Be2TaVC2 (space group P-6m2), +0.75% biaxial strain in the (10-10) plane by GGA-PBEsol → density of states within about 0.2 eV of the Fermi level 0.480 states/eV per atom, energy relative to the unstrained cell 1.264 meV/atom, mean in-plane stress, positive in tension 3.747 GPa